Simulation summary

With r²SCAN+U, we obtain for CoCrGaO4 [P4122, No. 91] a field gradient Vzz (Co) of -11.3 ×10²¹ V/m², a field gradient's asymmetry (Co) of 0.36, a quadrupole coupling size (Co) of 114 MHz, a highest NQR line (Co) of 24.2 MHz, a field gradient Vzz (Ga) of -1.83 ×10²¹ V/m² and a field gradient's asymmetry (Ga) of 0.94.

Calculations on Ac2Se4Sr [I-42d, No. 122] with r²SCAN+rVV10 yield a field gradient Vzz (Se) of -3.45 ×10²¹ V/m² and a field gradient's asymmetry (Se) of 0.69.

Calculations on BaCo2GeAs [I4mm] with r2SCAN meta-GGA yield a field gradient Vzz (As) of 2.36 ×10²¹ V/m², a field gradient's asymmetry (As) of 0.34, a quadrupole coupling size (As) of 17.8 MHz and a highest NQR line (As) of 9.05 MHz.

With r²SCAN+rVV10, we obtain for C5H7N2O3PZn [P21/c, No. 14] a field gradient Vzz (Zn) of -1.87 ×10²¹ V/m², a field gradient's asymmetry (Zn) of 0.58, a quadrupole coupling size (Zn) of 5.51 MHz, a highest NQR line (Zn) of 1.56 MHz, a field gradient Vzz (P) of -1.41 ×10²¹ V/m² and a field gradient's asymmetry (P) of 0.95.

With r2SCAN meta-GGA, we obtain for Ga2PdYZn [I-4m2, No. 119] a field gradient Vzz (Zn) of -0.24 ×10²¹ V/m², a field gradient's asymmetry (Zn) of 0.00, a quadrupole coupling size (Zn) of 0.694 MHz, a highest NQR line (Zn) of 0.208 MHz, a field gradient Vzz (Ga) of -2.28 ×10²¹ V/m² and a field gradient's asymmetry (Ga) of 0.80.

With r2SCAN meta-GGA, we obtain for YAu3F12 [R-3c] a field gradient Vzz (Y) of -1.55 ×10²¹ V/m² and a field gradient's asymmetry (Y) of 0.00.

Calculations on Al5La2Ni4 [Fmmm, No. 69] with r2SCAN meta-GGA yield a field gradient Vzz (La) of 9.43 ×10²¹ V/m², a field gradient's asymmetry (La) of 0.18, a quadrupole coupling size (La) of 47.0 MHz, a highest NQR line (La) of 10.0 MHz, a field gradient Vzz (Ni) of -1.16 ×10²¹ V/m² and a field gradient's asymmetry (Ni) of 0.04.

With r2SCAN meta-GGA, we obtain for Ca2CuPt2 [Immm, No. 71] a field gradient Vzz (Ca) of -2.62 ×10²¹ V/m², a field gradient's asymmetry (Ca) of 0.88, a quadrupole coupling size (Ca) of 2.59 MHz, a highest NQR line (Ca) of 0.508 MHz, a field gradient Vzz (Cu) of 5.72 ×10²¹ V/m² and a field gradient's asymmetry (Cu) of 0.56.

With r2SCAN meta-GGA, we obtain for Ba3LaO4 [C2/m, No. 12] a field gradient Vzz (La) of 9.56 ×10²¹ V/m², a field gradient's asymmetry (La) of 0.41, a quadrupole coupling size (La) of 47.6 MHz and a highest NQR line (La) of 10.0 MHz.

With r2SCAN meta-GGA, we obtain for Ca3YAl8 [P3m1] a field gradient Vzz (Y) of 0.66 ×10²¹ V/m² and a field gradient's asymmetry (Y) of 0.00.

With r2SCAN meta-GGA, we obtain for AsMgPd [P4/nmm, No. 129] a field gradient Vzz (Mg) of -1.03 ×10²¹ V/m², a field gradient's asymmetry (Mg) of 0.00, a quadrupole coupling size (Mg) of 4.97 MHz, a highest NQR line (Mg) of 1.49 MHz, a field gradient Vzz (As) of -7.51 ×10²¹ V/m² and a field gradient's asymmetry (As) of 0.00.

With r²SCAN+rVV10, we obtain for NiSe4Th5 [I4/m, No. 87] a field gradient Vzz (Ni) of -3.85 ×10²¹ V/m², a field gradient's asymmetry (Ni) of 0.00, a quadrupole coupling size (Ni) of 15.1 MHz, a highest NQR line (Ni) of 7.54 MHz, a field gradient Vzz (Se) of 2.97 ×10²¹ V/m² and a field gradient's asymmetry (Se) of 0.24.

Calculations on Ca2InAlF8 [P2/m] with r2SCAN meta-GGA yield a field gradient Vzz (Ca) of 3.32 ×10²¹ V/m², a field gradient's asymmetry (Ca) of 0.22, a quadrupole coupling size (Ca) of 3.28 MHz, a highest NQR line (Ca) of 0.699 MHz, a field gradient Vzz (In) of -9.15 ×10²¹ V/m² and a field gradient's asymmetry (In) of 0.59.

Calculations on BaLiNpTe3 [Cmcm, No. 63] with r²SCAN+rVV10 yield a field gradient Vzz (Li) of -0.03 ×10²¹ V/m², a field gradient's asymmetry (Li) of 0.09, a quadrupole coupling size (Li) of 0.029 MHz, a highest NQR line (Li) of 0.015 MHz, a field gradient Vzz (Ba) of -3.18 ×10²¹ V/m² and a field gradient's asymmetry (Ba) of 0.54.

With r²SCAN+rVV10, we obtain for BaPd2Te4 [P21/m, No. 11] a field gradient Vzz (Ba) of -4.27 ×10²¹ V/m², a field gradient's asymmetry (Ba) of 0.14, a quadrupole coupling size (Ba) of 24.3 MHz and a highest NQR line (Ba) of 12.2 MHz.

With r²SCAN+U, we obtain for FeO8RbSe2 [P321, No. 150] a field gradient Vzz (Se) of -7.23 ×10²¹ V/m² and a field gradient's asymmetry (Se) of 0.00.

With r2SCAN meta-GGA, we obtain for Ga12NiPr2 [P4/nbm, No. 125] a field gradient Vzz (Ni) of -1.36 ×10²¹ V/m², a field gradient's asymmetry (Ni) of 0.00, a quadrupole coupling size (Ni) of 5.33 MHz and a highest NQR line (Ni) of 2.67 MHz.

With r2SCAN meta-GGA, we obtain for CaGa2Pd4Y2 [C2/m, No. 12] a field gradient Vzz (Ca) of -2.84 ×10²¹ V/m², a field gradient's asymmetry (Ca) of 0.48, a quadrupole coupling size (Ca) of 2.80 MHz, a highest NQR line (Ca) of 0.587 MHz, a field gradient Vzz (Y) of -4.96 ×10²¹ V/m² and a field gradient's asymmetry (Y) of 0.75.

Calculations on CoRuSc6 [I4/mmm, No. 139] with r2SCAN meta-GGA yield a field gradient Vzz (Co) of 1.28 ×10²¹ V/m², a field gradient's asymmetry (Co) of 0.00, a quadrupole coupling size (Co) of 13.0 MHz, a highest NQR line (Co) of 2.79 MHz, a field gradient Vzz (Ru) of 0.69 ×10²¹ V/m² and a field gradient's asymmetry (Ru) of 0.00.

With r²SCAN+rVV10, we obtain for Tl3TeS3 [C2/m] a field gradient Vzz (Te) of -66.2 ×10²¹ V/m² and a field gradient's asymmetry (Te) of 0.47.

With r²SCAN+U, we obtain for Ac3FeO6 [Cmc21] a field gradient Vzz (Fe) of -4.02 ×10²¹ V/m² and a field gradient's asymmetry (Fe) of 0.57.

With r2SCAN meta-GGA, we obtain for AuGeLa [P63mc, No. 186] a field gradient Vzz (La) of -0.44 ×10²¹ V/m², a field gradient's asymmetry (La) of 0.00, a quadrupole coupling size (La) of 2.17 MHz, a highest NQR line (La) of 0.465 MHz, a field gradient Vzz (Ge) of -4.88 ×10²¹ V/m² and a field gradient's asymmetry (Ge) of 0.00.

With r2SCAN meta-GGA, we obtain for AlCa2Pd2 [Immm, No. 71] a field gradient Vzz (Ca) of -2.40 ×10²¹ V/m², a field gradient's asymmetry (Ca) of 0.46, a quadrupole coupling size (Ca) of 2.37 MHz, a highest NQR line (Ca) of 0.496 MHz, a field gradient Vzz (Pd) of -10.9 ×10²¹ V/m² and a field gradient's asymmetry (Pd) of 0.46.

With r2SCAN meta-GGA, we obtain for AgGa6In [Pmm2, No. 25] a field gradient Vzz (Ag) of -1.63 ×10²¹ V/m², a field gradient's asymmetry (Ag) of 0.37, a field gradient Vzz (In) of 3.62 ×10²¹ V/m², a field gradient's asymmetry (In) of 0.55, a quadrupole coupling size (In) of 67.6 MHz and a highest NQR line (In) of 11.0 MHz.